DFT results

An O atom (of a hydroxyl; neighbours In at 2.20 Å (which has 4 O), In at 2.25 Å (5 O), In at 2.34 Å (6 O); H at 0.972 Å; 0.97 Å from the defect) at interstitial H (charge +1; as a hydroxyl; nearest metals In at 2.5 Å, In at 2.6 Å, In at 2.7 Å, Zn at 2.9 Å and Ga at 3.2 Å) in a-InGaZnO$_{4}$ (low density, 4.75 g/cc) was studied in LAK on r2SCAN geometries (remark: such values missed their lab check; a learned potential made the glass), where its ¹⁷O NMR quadrupolar coupling parameter C_Q equals -6.61 MHz and its asymmetry η$_{Q}$ of the quadrupole coupling tensor equals 0.44.